{"formula": "cubic MgO (magnesia)", "sg": "Fm-3m", "case": "pair made of hydrogen in an interstitial position and a gallium-for-magnesium substitution, charge -1, spin 1/2, about C3v symmetry, nucleus: O with 6 Mg at 2.03 to 2.19 Å and 1 H at 2.09 Å, 3.7 Å from the atom with the most spin", "xc": "HSE06 hybrid DFT", "remark": "this charge is never the stable one", "atomic p spin population ρp (PAW sphere) [electrons]": 0.018}
{"formula": "hydroxylated α-cristobalite SiO2(101) with 4.9 single silanols per nm²", "case": "reaction O-AlMe2* + O3 → O-AlMe(OOOMe)* (oxidant's insertion; following O-H* + AlMe3 → O-AlMe2* + CH4; the grafted Al is bonded to one O and one OH of the surface), periodic surface cell, 1.63 nm²", "xc": "HSE06-D3(BJ)//r2SCAN+rVV10", "remark": "not checked against measurements", "ΔE_rxn from the separated reactants to the product [eV]": -3.22, "reaction energy at the most stable site found, from separated reactants to product [eV]": -3.69}
{"formula": "amorphous InGaZnO_x (In/Ga/Zn molar ratio 2/1/2)", "case": "O atom (bonded to 2 In, 1 Ga and 1 Zn; 3.80 Å from the defect) at an O vacancy with one H 2.9 Å away (charge -1; as H on metal; the missing O was bonded to 2 Ga and 1 Zn; the metals nearest to the vacant site are In at 2.1 Å, In at 2.1 Å, Zn at 2.2 Å, Zn at 3.3 Å and Ga at 3.4 Å)", "xc": "LAK on r2SCAN geometries", "remark": "such values missed their lab check; a learned potential made the glass; it may ionize in a larger cell; metals trap two of the electrons, and in HSE06 such forms are almost never as stable as charge +1; includes a lasting rearrangement of the glass", "¹⁷O NMR quadrupolar coupling parameter C_Q [MHz]": -1.14}
{"formula": "amorphous In-Ga-Zn oxide (In:Ga:Zn = 1:2:1)", "case": "O atom (bonded to 2 Ga and 2 Zn; 3.07 Å from the defect) at interstitial H (charge +1; as a hydroxyl; nearest metals Ga at 2.4 Å, Ga at 2.4 Å, Zn at 2.6 Å, Zn at 2.7 Å and In at 2.8 Å)", "xc": "r2SCAN meta-GGA", "remark": "not checked against measurements; a learned potential made the glass; without the cell's charged background, about 0.2 eV higher per unit of positive charge; with the core hole its sign may differ", "initial-state O 1s core-level binding energy shift relative to the O average in the defect-free film [eV]": 0.81, "initial-state ΔBE(O 1s) vs. the same atom without the defect [eV]": 0.00}
{"formula": "the aqueous cleavage of the Ti-O bond of Ti(OH)3-OTi(OH)3 (a cluster model of TiO2) by OH⁻", "case": "6 further explicit waters, etchant at 1 mol/L, hydrolysis", "xc": "ωB97M-V/C-PCM//B3LYP-D4", "remark": "this method missed its lab check; the change with temperature is unreliable; the metal has fewer neighbors than in many solids, so may react far more easily than its film; the metal may hold too few waters; ωB97M-V's barriers on metals are below measured ones; forms with a further bridge, which can be much lower, were left out", "decadic logarithm of the Eyring–Polanyi rate per bond in s⁻¹ at 80 °C with etchant at 1 mol dm⁻³": 7.5}
{"formula": "oxidation in aqueous solution of the Si-Si bond in SiF-Si at a corner atom of a ten-silicon-atom cage capped with H, mimicking a (111) face, by H2O2 together with HF", "case": "multi-step oxidation pathway, 3 extra explicit waters, 1 mol L⁻¹ pre-associated etchant", "xc": "LC-ωPBE-D3(BJ)/SMD//B3LYP-D4", "remark": "this method missed its lab check", "largest free energy barrier at 25 °C measured from the reactants or any preceding minimum [kJ mol⁻¹]": 101.5, "per-bond log10 TST rate (rate in s⁻¹) for 1 M preassociated etchant at T = 25 °C": -5.0}
{"formula": "freestanding (111)-oriented ZrO2 thin film 6 cation layers thick, cut from the ferroelectric orthorhombic Pca2_1 phase", "case": "polar axis c, with 1 × (OH⁻ added on the positive face and H⁺ added on the negative face), doped with 1 Ge for Zr per 46 Å² cell, dopants in the outermost cation layer at the polarization's negative face", "xc": "one-shot HSE06 on r2SCAN+rVV10 orbitals and geometries", "remark": "the same calculation in r2SCAN+rVV10 missed its lab check; includes a lasting rearrangement of the host", "Ge segregation energy relative to the film centre, negative when favourable [eV per Ge]": -0.536}
{"formula": "the reaction CH3CH2I* → C2H5* + I* on Ru(0001) precovered with 1.9 (MeCp) per nm²", "case": "1.59 nm² cell", "xc": "optB88-vdW//rev-vdW-DF2", "remark": "the same calculation in rev-vdW-DF2 missed its lab check on clean surfaces' barriers; further bonds break past the saddle", "ETS − EIS, with the adsorbed reactant as initial state [eV]": 0.10, "ETS − E(separately adsorbed products) [eV]": 1.63}
{"formula": "C", "sg": "Fd-3m", "case": "Ru on C's site, charge +1, spin 1/2, about D2d symmetry, nucleus: C with 4 C at 1.53 to 1.54 Å, 5.05 Å from the atom with the most spin, mean of 4 alike", "xc": "r2SCAN on HSE06 geometries", "remark": "not a gapped ground state in this method", "Voronoi spin population of the atom [electrons]": 0.004}
{"formula": "CH2OH adsorbed on the Rh(211) surface with 1.7 preadsorbed Cp ligands per nm²", "case": "cell cross-section 1.78 nm^2", "xc": "RPBE//rev-vdW-DF2", "remark": "the same calculation in rev-vdW-DF2 missed its lab check on clean surfaces; the search may have missed a lower arrangement of the layer", "formation energy taking CH4(g), H2O(g) and H2(g) as reference states [eV]": 1.51}
{"formula": "ClF3 adsorbed on bare In0.5Ga0.5As(110)", "case": "coverage 0.69 per nm², intact", "xc": "ωB97M-V//r2SCAN+rVV10", "remark": "the same calculation in r2SCAN+rVV10 missed its lab check; partly dissociated, with a bond stretched by over 18%; the alloy is an ordered stand-in; at best metastable, as a reacted form is lower in r2SCAN+rVV10", "E_ads (negative for stable adsorption) [eV]": -0.63}
{"formula": "4H-carborundum", "case": "pair made of nitrogen in an interstitial position and a titanium-for-silicon substitution, 4H polytype, charge 0, spin 1/2, on the quasi-cubic site of Si, about Cs symmetry, nucleus: N with 1 C at 1.34 Å, 1 Si at 1.67 Å and 1 Ti at 1.92 Å, part of the defect and with the most spin", "xc": "HSE06 hybrid DFT", "smallest-magnitude principal value of the ¹⁴N hyperfine tensor [MHz]": -5.35, "intermediate-magnitude principal value of the ¹⁴N hyperfine tensor [MHz]": -6.79, "largest-magnitude principal component of the nitrogen-14 hyperfine interaction [MHz]": 75.6, "core spin-polarisation contribution to the ¹⁴N Fermi contact term [MHz]": -27.8}
{"formula": "vapor-phase ligand metathesis of RuCl4 with AlI3 giving RuCl3I and AlClI2", "xc": "transition-state theory with Eckart tunneling on r2SCAN-D4//ωB97X-D3(BJ)", "remark": "not checked against measurements; in ωB97M-V at 300 °C it's limited by collisions, so only an upper bound; a ground state's spin is unsure; overstated, as the saddle lies below the reactants", "log10 k_HPL at 100 °C (k in cm³/molecule/s)": -9.7, "log10 k_HPL at 200 °C (k in cm³/molecule/s)": -9.7, "log10 k_HPL at 300 °C (k in cm³/molecule/s)": -9.7, "log10 k_HPL at 400 °C (k in cm³/molecule/s)": -9.7}
{"formula": "o-hafnium dioxide", "sg": "Pca21", "case": "pair made of a magnesium-for-hafnium substitution and a magnesium-for-hafnium substitution, lowest formation energy configuration for each q", "xc": "HSE06 hybrid DFT", "remark": "not checked against measurements", "lowest principal elastic dipole moment at charge -2 and EF = Ev (positive sign: defect expands the lattice) [eV]": -2.2, "median eigenvalue of Pij for q = -2 and EF = Ev (positive = lattice expansion) [eV]": 9.3, "largest eigenvalue of the defect force-dipole tensor at charge -2, with the Fermi level at the valence band edge (positive when the defect expands the lattice) [eV]": 13.3}
{"formula": "(2×1)-reconstructed Si(100) surface with each dimer atom capped by one H", "case": "C atom (in C5HCuF6O2; bonded to O and 2 C; one of 2 alike) of the adsorbed product of the step Si-H* + Cu(hfac)2 → Si-Cu(hfac)* + Hhfac, at a coverage of 0.85/nm²", "xc": "r2SCAN on r2SCAN+rVV10 geometries", "remark": "the product may have lower forms; less sure, as electrons probably drifted into a level that the hole pulls down", "Q_Bader of C (final state, incl. core-hole charge) [e]": -0.28, "Bader electrons gained by the adsorbate upon core-hole creation (overestimates the charge transfer)": 0.25}
{"formula": "atomic carbon on the silicon-terminated (112) face of tetragonal WSi2 precovered with oxygen at 12.1 atoms/nm²", "case": "cell cross-section 1.24 nm^2", "xc": "rev-vdW-DF2", "remark": "the surface itself rearranges; the layer rearranges into a higher form than its reference, and a lower one may exist; may include a further rebuilding of the surface", "minimum adsorbate–surface C–Si distance [Å]": 1.92, "minimum adsorbate–surface C–W distance [Å]": 1.93}
{"formula": "MgZnSe2", "sg": "P-4m2", "case": "As on Mg's site, an ordered alloy, with the pure elements as reservoirs", "xc": "HSE06 hybrid DFT", "remark": "not checked against measurements", "formation energy with the Fermi level at midgap [eV]": 4.00, "most stable charge state with the Fermi level at midgap [e]": 1, "E_f(q = +2, EF = E_VBM) [eV]": 2.08, "E_f(q = +1, EF = E_VBM) [eV]": 2.53, "E_f(q = 0, EF = E_VBM) [eV]": 4.52, "E_f(q = -1, EF = E_VBM) [eV]": 6.97}
{"formula": "Cl elimination from adsorbed SiH3Cl to adsorbed SiH3 on Si-terminated CoSi2(111) already carrying 9.9 Cl/nm²", "case": "cell cross-section 1.12 nm^2", "xc": "optB88-vdW//rev-vdW-DF2", "remark": "the same calculation in rev-vdW-DF2 missed its lab check on clean surfaces' barriers; the layer has a lower arrangement that the search missed; the saddle has no imaginary mode on a rigid slab; the layer rearranges into a higher form than its reference, and a lower one may exist; may include a further rebuilding of the surface; DFT didn't follow the whole path; it binds differently on the clean surface", "TS energy shift, covered minus clean surface, gas-referenced [eV]": 3.21}
{"formula": "AlH(CH3)2Cl + TiCl3 → Ti(CH3)Cl3 + AlH(CH3)Cl reaction with all species adsorbed on Al-terminated Al3Ti(110)", "xc": "harmonic transition-state theory on optB88-vdW//rev-vdW-DF2", "remark": "the same calculation in rev-vdW-DF2 missed its lab check on barriers; a lower path, on which other bonds change too, may exist", "log₁₀(k1/s⁻¹), forward step, per site with θ = 1 for each adsorbed reactant, T = 200 °C": 3.3, "log₁₀(k1/s⁻¹), forward step, per site with θ = 1 for each adsorbed reactant, T = 300 °C": 4.8, "log₁₀(k1/s⁻¹), forward step, per site with θ = 1 for each adsorbed reactant, T = 400 °C": 5.9, "log10(k_rev/s⁻¹) at 300 °C, per site at unit coverages": 1.8}
{"formula": "tetragonal germanium oxide", "case": "rhodium-for-germanium substitution, spin-polarized, total moment 2 μB at charge state +1 and 1 μB at charge state 0", "xc": "HISS", "remark": "such barriers missed their lab check, and real ones can be far lower", "classical activation energy for hole capture at charge 0, from the CC diagram [eV]": 0.01, "Marcus barrier height for hole trapping at the defect with charge 0 [eV]": 0.00}
{"formula": "amorphous In-Ga-Zn oxide (In:Ga:Zn = 5:1:6)", "case": "O atom (of a hydroxyl; neighbours Zn at 2.04 Å (which has 4 O), Ga at 2.15 Å (5 O), In at 2.31 Å (5 O); H at 0.967 Å; 0.97 Å from the defect) at interstitial H (charge -1; as a hydroxyl; nearest metals Zn at 2.5 Å, Zn at 2.6 Å, Ga at 2.7 Å, In at 2.7 Å and In at 2.8 Å)", "xc": "r2SCAN ΔSCF", "remark": "a learned potential made the glass; it may ionize in a larger cell; metals trap two of the electrons, and in HSE06 such forms are almost never as stable as charge +1; includes a lasting rearrangement of the glass; without the cell's charged background, about 0.2 eV higher per unit of positive charge", "O 1s chemical shift in binding energy, referenced to the average of all O sites in the defect-free film [eV]": 1.55}
{"formula": "trigonal Ni2Al3", "sg": "P-3m1", "case": "vacancy-assisted manganese migration, replacing aluminum, with an aluminum-site vacancy as its partner", "xc": "RPBE on r2SCAN geometries", "remark": "not checked against measurements; an upper bound; activation energies built on it missed their lab check", "migration energy in the (001) plane [eV]": 0.65, "upper bound on the migration barrier for three-dimensional diffusion [eV]": 1.02, "energy of the highest solute–vacancy exchange transition state above the lowest-energy solute–vacancy pair [eV]": 0.63}
{"formula": "amorphous InGaZnO_x (In/Ga/Zn molar ratio 2/3/1)", "case": "O atom (bonded to 3 Ga; 2.36 Å from the defect) at interstitial H (charge -1; as H on metal; nearest metals Ga at 1.7 Å, In at 1.9 Å, Ga at 2.8 Å, Ga at 3.0 Å and Ga at 3.0 Å)", "xc": "LAK on r2SCAN geometries", "remark": "such values missed their lab check; a learned potential made the glass; usually not the lowest form at this charge", "¹⁷O NMR quadrupolar coupling parameter C_Q [MHz]": 4.92}
{"formula": "unfunctionalized GaN(10-10)", "case": "ordered monolayer of the phosphonic acid C6H2F5O3P (R-PO(OH)2 → RPO3H* + H*, R = pentafluorophenyl, H* on a surface anion)", "xc": "optB88-vdW on rev-vdW-DF2 geometries", "remark": "this kind of calculation missed its lab check; at one density or more, protons moved, so the layer isn't quite the equation's product", "coverage Γ of lowest E per molecule (tested at 2.43, 3.04 and 4.06) [molecules/nm²]": 3.04}
{"formula": "AlN(0001), with OH on three in four of the top Al atoms and H2O on the rest", "case": "Si atom (in ClH2Si; bonded to 2 H and Cl, and to O of the surface) of reacted SiH2Cl2 (split into ClH2Si (on O) and Cl (with no bond to the surface)), coverage 1.00 per nm²", "xc": "r2SCAN ΔSCF on r2SCAN+rVV10 geometries", "remark": "its lab check passed, but had no case like this; the slab has an unscreened polarization field; the surface is metastable, as it has a lower form; the slab's own field lowers the top's lines by roughly 0.55 eV against the substrate's; other products may be lower", "Si 2p3/2 core-level binding energy (CLBE, from the surface's pre-adsorption vacuum level, aligned to one measured peak) [eV]": 106.39}
{"formula": "H-terminated Ge(110) surface, one H atop each top Ge atom, after Br substitution of 6.6 H nm⁻²", "case": "reaction H(surface) + HBr(g) → Br(surface) + H2(g), 1.36 nm^2 surface supercell", "xc": "RPBE//r2SCAN+rVV10", "remark": "r2SCAN+rVV10 missed its lab check on metals", "mean energy of reaction for building up this coverage from zero [eV]": -0.37, "average reaction energy from 4.4 per nm² to this coverage [eV]": -0.10}
{"formula": "amorphous Al2O3 with 7.2 F per nm²", "case": "ligand transfer F* + Zn(CH3)2 → CH3* + ZnF(CH3), which hands CH3 to a top Al atom (originally bonded to 2 O and 2 F), 1.11 nm² cell", "xc": "RPBE//r2SCAN+rVV10", "remark": "r2SCAN+rVV10 missed its lab check on barriers; one patch of a glass that a learned potential made; the surface is metastable, as it has a lower form", "intrinsic barrier from the adsorbed state [eV]": 0.48, "TS energy relative to separated reactants [eV]": 0.71, "Ea,rev (from the adsorbed products) [eV]": 0.77}
{"formula": "TaN", "sg": "P-6m2", "case": "interstitial Os", "xc": "optB86b-vdW on r2SCAN geometries", "remark": "not checked against measurements", "E_sol(Os) vs. bulk Os [eV]": 12.80}
{"formula": "a-Ta2O5 functionalized with OH at 4.7 groups/nm²", "case": "Cl atom (bonded to Hf, and to Ta of the surface) of intact adsorbed HfCl4, at a coverage of 0.79/nm²", "xc": "PBEsol ΔSCF on r2SCAN+rVV10 geometries", "remark": "its lab check passed, but had no case like this; one small patch, and a learned potential made the glass; the surface is metastable, as it has a lower form", "Cl 2p3/2 core-level binding energy (CLBE, from the surface's pre-adsorption vacuum level, aligned to one measured peak) [eV]": 203.31}
{"formula": "Ge atom inserted into amorphous TiO2", "case": "ensemble mean over amorphous models, lowest-energy site in each", "xc": "HSE06 on r2SCAN geometries", "remark": "not checked against measurements; a learned potential made the glass; a charge between them is left out, as it didn't stay on the guest", "trap level Et − Ev (2+/4+) [eV]": 3.17}
{"formula": "ZB indium(III) phosphide", "case": "pair made of an oxygen-for-phosphorus substitution and a cadmium-for-indium substitution, net charge 0 e", "xc": "r2SCAN meta-GGA", "remark": "such values missed their lab check, which had only other elements; HSE06 may give another structure; one k-point can split like atoms by about 0.3 eV", "initial-state chemical shift of the In 3d binding energy with respect to the defect-free host, averaged over 3 atoms located 2.9 Å from the center of the defect [eV]": 0.57, "initial-state chemical shift of the P 2p binding energy with respect to the defect-free host, averaged over 3 atoms located 3.3 Å from the center of the defect [eV]": -0.22, "initial-state chemical shift of the P 2p binding energy with respect to the defect-free host, averaged over 5 atoms located 4.2 Å from the center of the defect [eV]": 0.07, "initial-state chemical shift of the In 3d binding energy with respect to the defect-free host, averaged over 2 atoms located 4.4 Å from the center of the defect [eV]": -0.13, "initial-state chemical shift of the P 2p binding energy with respect to the defect-free host, averaged over 3 atoms located 5.1 Å from the center of the defect [eV]": 0.06}
{"formula": "monoclinic zirconium oxide", "sg": "P21/c", "case": "pair made of a nitrogen-for-oxygen substitution and a gallium-for-zirconium substitution, charge +3, at a 3-fold site of O, C1 symmetry, local vibrational mode: the 2nd highest of 2, mainly a stretch of O-N", "xc": "r2SCAN meta-GGA", "remark": "its lab check passed, but had no case like this", "mode frequency (harmonic) [cm-1]": 992, "ν̃_harm (¹⁴N → ¹⁵N at the defect's N) [cm-1]": 971, "ω_harm (¹⁶O→¹⁸O, one O at 1.36 Å from defect N) [cm-1]": 975}